Calculated properties

With r²SCAN, we obtain for an O atom (bonded to 2 In and 1 Zn; 2.77 Å from the defect) at an O vacancy holding two H (charge 0; as two H on metals; the missing O was bonded to 2 In and 1 Ga; nearest metals Ga at 1.7 Å, In at 2.0 Å, In at 2.4 Å, Ga at 3.3 Å and Zn at 3.8 Å) in reduced-density amorphous InGaZnO4 (ρ = 4.75 g cm⁻³) (remark: not checked against measurements; a learned potential made the glass; with the core hole its sign may differ) an initial-state O 1s binding-energy shift (relative to its element's mean in the defect-free film) of -0.15 eV and an initial-state O 1s binding-energy shift (relative to the same atom without the defect) of -0.04 eV.
With r²SCAN, we obtain for an O atom (bonded to 4 In; 3.16 Å from the defect) at an O vacancy (charge 0; the missing O was bonded to 3 In and 1 Ga; nearest metals Ga at 1.6 Å, In at 1.8 Å, In at 2.4 Å, In at 2.7 Å and In at 3.4 Å) in amorphous In-Ga-Zn oxide (In:Ga:Zn = 3:1:1) (remark: not checked against measurements; a learned potential made the glass; with the core hole its sign may differ) an initial-state O 1s binding-energy shift (relative to its element's mean in the defect-free film) of -0.07 eV and an initial-state O 1s binding-energy shift (relative to the same atom without the defect) of -0.04 eV.
With r²SCAN, we obtain for an O atom (bonded to 4 Ga; 2.51 Å from the defect) at an O vacancy holding one H (charge -1; as H on metal; the missing O was bonded to 3 Ga; nearest metals Ga at 1.7 Å, Ga at 1.9 Å, Ga at 2.3 Å, Ga at 3.4 Å and Ga at 3.6 Å) in Ga2O3 (amorphous) (remark: not checked against measurements; a learned potential made the glass; metals trap two of the electrons, and in HSE06 such forms are almost never as stable as charge +1; without the cell's charged background, about 0.2 eV higher per unit of positive charge; with the core hole its sign may differ) an initial-state O 1s binding-energy shift (relative to its element's mean in the defect-free film) of 0.23 eV and an initial-state O 1s binding-energy shift (relative to the same atom without the defect) of 0.04 eV.
Calculations on an O atom (bonded to 3 Ga; 3.03 Å from the defect) at an O vacancy (charge +2; the missing O was bonded to 1 In and 2 Ga; nearest metals Ga at 1.7 Å, Ga at 1.8 Å, In at 2.1 Å, Ga at 3.0 Å and Ga at 3.2 Å) in amorphous InGaO_x (In/Ga = 1/1) with r²SCAN (remark: not checked against measurements; a learned potential made the glass; without the cell's charged background, about 0.2 eV higher per unit of positive charge; with the core hole its sign may differ) yield an initial-state O 1s binding-energy shift (relative to its element's mean in the defect-free film) of 0.18 eV and an initial-state O 1s binding-energy shift (relative to the same atom without the defect) of -0.29 eV.
Calculations on an O atom (bonded to 1 In, 2 Ga and 1 Zn; 3.06 Å from the defect) at an O vacancy holding one H (charge +1; as H on metal; the missing O was bonded to 2 Ga and 1 Zn; nearest metals Ga at 1.9 Å, Zn at 1.9 Å, Ga at 2.4 Å, Ga at 2.4 Å and Ga at 3.4 Å) in amorphous In-Ga-Zn oxide (In:Ga:Zn = 2:1:1) with r²SCAN (remark: not checked against measurements; a learned potential made the glass; without the cell's charged background, about 0.2 eV higher per unit of positive charge; with the core hole its sign may differ) yield an initial-state O 1s binding-energy shift (relative to its element's mean in the defect-free film) of 0.80 eV and an initial-state O 1s binding-energy shift (relative to the same atom without the defect) of 0.05 eV.
With r²SCAN, we obtain for an O atom (bonded to 4 In; 2.22 Å from the defect) at interstitial H (charge -1; as a hydroxyl; nearest metals In at 2.5 Å, In at 2.5 Å, In at 2.6 Å, In at 2.8 Å and In at 2.8 Å) in In2O3 (amorphous) (remark: not checked against measurements; a learned potential made the glass; it may ionize in a larger cell; metals trap two of the electrons, and in HSE06 such forms are almost never as stable as charge +1; includes a lasting rearrangement of the glass; without the cell's charged background, about 0.2 eV higher per unit of positive charge; with the core hole its sign may differ) an initial-state O 1s binding-energy shift (relative to its element's mean in the defect-free film) of 0.14 eV and an initial-state O 1s binding-energy shift (relative to the same atom without the defect) of -0.11 eV.
With r²SCAN, we obtain for an O atom (bonded to 2 In and 1 Ga; to 2 In, 1 Ga and 1 Zn without the defect; 3.76 Å from the defect) at interstitial H (charge -1; as a hydroxyl; nearest metals Ga at 2.4 Å, Zn at 2.6 Å, In at 2.7 Å, In at 2.7 Å and Zn at 3.0 Å) in amorphous In-Ga-Zn oxide (In:Ga:Zn = 1:3:6) (remark: not checked against measurements; a learned potential made the glass; metals trap two of the electrons, and in HSE06 such forms are almost never as stable as charge +1; without the cell's charged background, about 0.2 eV higher per unit of positive charge; with the core hole its sign may differ) an initial-state O 1s binding-energy shift (relative to its element's mean in the defect-free film) of 0.07 eV and an initial-state O 1s binding-energy shift (relative to the same atom without the defect) of 0.02 eV.
Calculations on an O atom (bonded to 1 In and 2 Ga; to 3 Ga without the defect; 3.78 Å from the defect) at an O vacancy (charge 0; the missing O was bonded to 4 Ga; nearest metals Ga at 1.8 Å, Ga at 2.1 Å, Ga at 2.3 Å, Ga at 2.3 Å and Ga at 3.2 Å) in amorphous In-Ga oxide (In:Ga = 1:2) with r²SCAN (remark: not checked against measurements; a learned potential made the glass; with the core hole its sign may differ) yield an initial-state O 1s binding-energy shift (relative to its element's mean in the defect-free film) of -0.12 eV and an initial-state O 1s binding-energy shift (relative to the same atom without the defect) of -0.21 eV.
With r²SCAN, we obtain for an O atom (bonded to 4 Zn; 3.63 Å from the defect) at interstitial H (charge +1; as a hydroxyl; nearest metals Zn at 2.6 Å, Zn at 2.7 Å, Zn at 2.8 Å, Zn at 3.0 Å and Zn at 3.0 Å) in amorphous GaZnO_x (Ga/Zn = 1/5) (remark: not checked against measurements; a learned potential made the glass; includes a lasting rearrangement of the glass; without the cell's charged background, about 0.2 eV higher per unit of positive charge; with the core hole its sign may differ) an initial-state O 1s binding-energy shift (relative to its element's mean in the defect-free film) of 0.09 eV and an initial-state O 1s binding-energy shift (relative to the same atom without the defect) of 0.02 eV.
Calculations on an O atom (neighbours Zn at 1.94 Å (which has 4 O), Zn at 1.94 Å (4 O), Zn at 2.00 Å (4 O), In at 2.25 Å (5 O)) in amorphous multicomponent oxide with In, Ga and Zn cations in a mole ratio of 1:1:2 (quenched sample no. 1, free of defects) with r²SCAN (remark: not checked against measurements; a learned potential made the glass) yield an initial-state O 1s binding-energy shift (relative to its element's mean in the defect-free film) of -0.17 eV.
With r²SCAN, we obtain for an O atom (bonded to 2 In and 1 Ga; 2.56 Å from the defect) at an O vacancy (charge +2; the missing O was bonded to 2 In and 2 Ga; nearest metals Ga at 2.3 Å, In at 2.3 Å, Ga at 2.6 Å, In at 2.6 Å and In at 3.4 Å) in amorphous multicomponent oxide with In, Ga and Zn cations in a mole ratio of 4:2:3 (remark: not checked against measurements; a learned potential made the glass; without the cell's charged background, about 0.2 eV higher per unit of positive charge; with the core hole its sign may differ) an initial-state O 1s binding-energy shift (relative to its element's mean in the defect-free film) of 0.54 eV and an initial-state O 1s binding-energy shift (relative to the same atom without the defect) of 0.40 eV.
Calculations on an O atom (bonded to 2 Ga and 2 Zn; 3.97 Å from the defect) at an O vacancy (charge +2; the missing O was bonded to 4 In; nearest metals In at 2.4 Å, In at 2.6 Å, In at 2.6 Å, In at 2.7 Å and Ga at 3.8 Å) in amorphous multicomponent oxide with In, Ga and Zn cations in a mole ratio of 3:2:1 with r²SCAN (remark: not checked against measurements; a learned potential made the glass; without the cell's charged background, about 0.2 eV higher per unit of positive charge; with the core hole its sign may differ) yield an initial-state O 1s binding-energy shift (relative to its element's mean in the defect-free film) of 0.49 eV and an initial-state O 1s binding-energy shift (relative to the same atom without the defect) of 0.06 eV.
Calculations on an O atom (bonded to 1 In, 1 Ga and 2 Zn; 3.58 Å from the defect) at interstitial H (charge -1; as H on metal; nearest metals In at 1.7 Å, Ga at 1.9 Å, Zn at 2.9 Å, Ga at 3.0 Å and Ga at 3.2 Å) in amorphous multicomponent oxide with In, Ga and Zn cations in a mole ratio of 3:1:2 with r²SCAN (remark: not checked against measurements; a learned potential made the glass; usually not the lowest form at this charge; without the cell's charged background, about 0.2 eV higher per unit of positive charge; with the core hole its sign may differ) yield an initial-state O 1s binding-energy shift (relative to its element's mean in the defect-free film) of 0.24 eV and an initial-state O 1s binding-energy shift (relative to the same atom without the defect) of -0.23 eV.
Calculations on an O atom (neighbours Ga at 1.85 Å (which has 4 O), Zn at 1.99 Å (4 O), In at 2.10 Å (5 O); 2.66 Å from the defect) at an O vacancy (charge 0; the missing O was bonded to 1 In, 1 Ga and 2 Zn; nearest metals Ga at 1.5 Å, Zn at 1.5 Å, Zn at 2.3 Å, In at 2.7 Å and Ga at 3.4 Å) in amorphous In-Ga-Zn oxide (In:Ga:Zn = 1:3:2) with r²SCAN (remark: not checked against measurements; a learned potential made the glass; with the core hole its sign may differ) yield an initial-state O 1s binding-energy shift (relative to its element's mean in the defect-free film) of -0.02 eV and an initial-state O 1s binding-energy shift (relative to the same atom without the defect) of 0.42 eV.
Calculations on an O atom (bonded to 4 In; 3.18 Å from the defect) at an O vacancy (charge 0; the missing O was bonded to 2 In and 2 Zn; nearest metals In at 1.4 Å, Zn at 2.2 Å, Zn at 2.6 Å, Zn at 2.6 Å and In at 2.7 Å) in amorphous In-Ga-Zn oxide (In:Ga:Zn = 5:1:6) with r²SCAN (remark: not checked against measurements; a learned potential made the glass; with the core hole its sign may differ) yield an initial-state O 1s binding-energy shift (relative to its element's mean in the defect-free film) of 0.04 eV and an initial-state O 1s binding-energy shift (relative to the same atom without the defect) of 0.07 eV.
Calculations on an O atom (bonded to 4 In; 3.42 Å from the defect) at an O vacancy holding one H (charge -1; as H on metal; the missing O was bonded to 3 In; nearest metals In at 2.1 Å, In at 2.2 Å, In at 2.4 Å, Ga at 2.9 Å and In at 3.5 Å) in amorphous multicomponent oxide with In, Ga and Zn cations in a mole ratio of 10:1:1 with r²SCAN (remark: not checked against measurements; a learned potential made the glass; it may ionize in a larger cell; metals trap two of the electrons, and in HSE06 such forms are almost never as stable as charge +1; includes a lasting rearrangement of the glass; without the cell's charged background, about 0.2 eV higher per unit of positive charge; with the core hole its sign may differ) yield an initial-state O 1s binding-energy shift (relative to its element's mean in the defect-free film) of -0.20 eV and an initial-state O 1s binding-energy shift (relative to the same atom without the defect) of 0.09 eV.